At the r2SCAN molecular dynamics level, one impact of a neutral 14 eV Ar atom on graphite (0001) (incident at 60° from the normal, on a line that passes 1.62 Å from C at the top and 0.99 Å from C at the top, slab at 0 K, depths below the host's highest atom, negative above it) (remark: one trajectory, not a mean) shows a distance between the projectile and the closest atom at time 51.2 fs of 2.23 Å, a distance between the projectile and the closest atom at time 70.5 fs of 2.65 Å, a distance between the projectile and the closest atom at time 89.8 fs of 2.99 Å, a distance between the projectile and the closest atom at time 109 fs of 3.41 Å and a distance between the projectile and the closest atom at time 128.2 fs of 3.68 Å.

At the transition-state theory on rev-vdW-DF2//r2SCAN+rVV10 level, the reaction Hf(NMe2)4 → Hf(NMe2)3* + NMe2* (Hf(NMe2)4 = tetrakis(dimethylamido)hafnium) at a full inhibitor layer of pyridine (bound by pyridine → C5H4N* + H*; 3.8 per nm²), less one molecule per cell, on bare C54-TiSi2(001) (1.57 nm² cell, gas at 10 Pa) (remark: not checked against measurements; an unconfirmed saddle; the inhibitors move aside, over an unknown barrier; the product can fall back, so it assumes a further step that takes 1 s; the slab has a lower form; with estimated vibrations) shows a log10(r_net / s⁻¹) per site at 150 °C, competing reactions neglected of -33.0, a log10(r_net / s⁻¹) per site at 250 °C, competing reactions neglected of -28.3 and a log10(r_net / s⁻¹) per site at 350 °C, competing reactions neglected of -26.5.

At the LAK on r2SCAN geometries level, a Zn atom (bonded to 4 O; 3.72 Å from the defect) at an O vacancy holding one H (charge -1; as H on metal; the missing O was bonded to 2 Ga and 2 Zn; nearest metals Ga at 1.8 Å, Ga at 2.2 Å, Zn at 2.4 Å, Zn at 2.6 Å and Zn at 2.9 Å) in amorphous oxide with a metal composition of In:Ga:Zn = 1:3:6 (remark: such values missed their lab check; a learned potential made the glass; metals trap two of the electrons, and in HSE06 such forms are almost never as stable as charge +1) shows a ⁶⁷Zn quadrupole coupling constant (C_Q) of 18.9 MHz.

According to hybrid DFT (HSE06), a carbon–vacancy defect pair (C_Si–v_N) in β-Si₃N₄ (in its lowest form at each charge) (remark: not checked against measurements) has an ε(+3/+1) − E_VBM at ΔV/V = -1.5% (hydrostatic) of 0.676 eV, an ε(+3/+1) − E_VBM at ΔV/V = +1.5% (hydrostatic) of 0.882 eV, a (+3/+1) charge transition level above the VBM at -2% biaxial strain in the (001) plane of 0.463 eV, a (+3/+1) charge transition level above the VBM at +2% biaxial strain in the (001) plane of 1.125 eV, a (+3/+1) charge transition level above the VBM at -1% strain under uniaxial stress along [100], most favorable defect orientation of 0.703 eV and a (+3/+1) charge transition level above the VBM at +1% strain under uniaxial stress along [100], most favorable defect orientation of 0.808 eV.

At the r2SCAN+rVV10 level, a short-circuited capacitor of tetragonal P4mm KNbO₃(001) with Ru-terminated RuAl(001) electrodes (17 cation planes thick, ending in NbO2, CsCl-type RuAl strained to fit the film, abrupt single-domain model, planes counted from the interface that the polarization points away from) (remark: not checked against measurements; the electrode is strained by up to 5.8%) shows a DOS at the Fermi level in cation layer 7 of 0.00017 per eV per cation, a DOS at the Fermi level in cation layer 8 of 3.9e-06 per eV per cation, a DOS at the Fermi level in cation layer 9 of 0.00032 per eV per cation, a DOS at the Fermi level in cation layer 10 of 1.7e-05 per eV per cation, a DOS at the Fermi level in cation layer 11 of 0.0020 per eV per cation and a DOS at the Fermi level in cation layer 12 of 0.00014 per eV per cation.

At the ωB97M-V//ωB97X-D3(BJ) level, the gas-phase oxidative addition Pt(acac)2 + SiH4 → PtH(SiH3)(acac)2 (acac: acetylacetonate) shows an Eckart transmission coefficient for the highest-energy transition state at 100 °C of 1.1, an Eckart transmission coefficient for the highest-energy transition state at 200 °C of 1, an Eckart transmission coefficient for the highest-energy transition state at 300 °C of 1 and an Eckart transmission coefficient for the highest-energy transition state at 400 °C of 1.

At the vdW-DF2 level, octafluorocyclobutane adsorbed on bare θ-TaN(0001), ending in Ta (coverage 1.12 per nm², intact) (remark: the same calculation in r2SCAN+rVV10 missed its lab check; the surface is metastable, as it has a lower form; at best metastable, as a reacted form is lower in r2SCAN+rVV10) shows an adsorption energy (negative if bound) of -0.29 eV.

At the scalar-relativistic LDA level, an isolated neutral Kr–Tc atom pair (lowest electronic state found, relative to the separate atoms) (remark: not checked against measurements) shows an interatomic potential at 0.7 Å of 745.6 eV, an interatomic potential at 0.8 Å of 466.0 eV, an interatomic potential at 0.9 Å of 296.2 eV, an interatomic potential at 1 Å of 188.6 eV, an interatomic potential at 1.1 Å of 120.7 eV and an interatomic potential at 1.2 Å of 78.04 eV.

At the rev-vdW-DF2 level, atomic H adsorbed on Ru(0001) shows a q_Bader(ads) of -0.26 e, a work function change upon adsorption at one adsorbate per 1.02 nm² of 0.00 eV and a wavenumber of the stiffest harmonic adsorbate mode of 1087 1/cm.

At the HSE06 ΔSCF on r2SCAN+rVV10 geometries level, an O atom (in CH3O; bonded to C, and to Si of the surface; accepting an H bond from O) of reacted Hf(OMe)4 (split into C3H9HfO3 (on O and Si) and CH3O (on Si)) on dehydrated a-SiO₂ surface carrying free OH groups (1.4 per nm²) alongside strained, exposed Si atoms (coverage 0.69 per nm²) (remark: its lab check passed, but had no case like this; one small patch, and a learned potential made the glass; the surface is metastable, as it has a lower form; other products may be lower) shows a binding energy Eb of the oxygen 1s level with respect to the vacuum level of the surface without adsorbates (calibrated to one measured line) of 537.99 eV and an O 1s BE shift from the substrate signal of -0.17 eV.

At the r2SCAN+rVV10 level, h-BN-like Al₀.₇₅Sc₀.₂₅N with 8.33% La substitution on the cation sublattice, layers constrained to be planar (clamped to the wurtzite phase's (0001) plane at +2% biaxial strain, one quasi-random Al32Sc12La4N48 cell) shows an effective coordination number of nitrogen of 3.5 and an average first-shell bond length of N of 1.941 Å.

At the r2SCAN+rVV10 level, Sn-site In in free-standing SnO single layer (remark: a lower bound, as the guest's own compounds aren't counted; not checked against measurements) shows an E_f(q = 0), Sn-rich, μ_In = μ(solid In) of 0.69 eV and an E_f(q = 0), O-rich, μ_In = μ(solid In) of -1.94 eV.